When ordered Mg$_{0.6}$Zn$_{0.4}$O (#139) is calculated with PBEsol, the lowest optical phonon at the zone centre (negative if imaginary) is 115.1 cm⁻¹, the mean lattice thermal conductivity at 300 K is 13.07 W/(m K), the lattice thermal conductivity across the c axis at 300 K is 14.55 W/(m K) and the mean lattice thermal conductivity at 300 K with a single isotope of each element is 13.34 W/(m K).
When ordered LiGe$_{0.5}$Si$_{0.5}$S$_{2}$ (#42) is calculated with PET-OMat-S (machine-learned potential), the formation energy is -0.84 eV/atom.
We ran WC on MgPbSSe (#123) (on the lattice of MgCdSSe) and found that its lowest optical phonon at the zone centre (negative if imaginary) is 63.69 cm⁻¹.
When PtPd$_{2}$Al (#123) is calculated with HSE06, the elastic Debye temperature is 318.4 K.
When La$_{3}$Ga$_{2}$ (#139) is calculated with r²SCAN, the volume is 28.4 Å³/atom.
When RuPtGa$_{2}$ (#123) is calculated with LDA, the volume is 13.6 Å³/atom.
In the lab, LaRhSi3 (phase not stated) shows a band gap of 0 eV (a metal, no gap). When LaRhSi3 (Fmm2) is calculated with HISS, the computed band gap is 0.00 eV.
Experiment gives unstrained AlP (F-43m) a band gap of 2.45 eV (300 K, indirect). When wurtzite AlP (P63mc) (-1% biaxial strain in the (0001) plane) is calculated with DSH, the computed band gap is 2.83 eV.
We ran HISS on AuSbS$_{3}$ (#36) and found that its computed band gap is 1.13 eV.
We ran r²SCAN on Li$_{4}$NF (#166) and found that its computed smallest direct gap is 1.299 eV.
When SrRuP (#129) is calculated with AM05, the density of states within about 0.2 eV of the Fermi level is 0.557 states/eV per atom.
We ran r2SCAN-L on Ni$_{2}$Ga (#140) (at 8 GPa) and found that its volume is 11.7 Å³/atom.
When Zr$_{6}$CuAg (#200) is calculated with r²SCAN, the phonon-limited resistivity at 300 K is 88.4 μΩ cm.
We ran rVV10 on SnMgSe2 (P63mc) (-0.8% uniaxial strain along [1-100]) and found that its energy relative to the unstrained cell is 0.185 meV/atom and its uniaxial stress, positive in tension is -0.254 GPa.
We ran LDA on TaMo$_{6}$ (#166) and found that its density of states within about 0.2 eV of the Fermi level is 0.503 states/eV per atom.
When Au$_{3}$AlGa$_{2}$O$_{6}$ (#12) is calculated with LDA, the volume is 11.4 Å³/atom.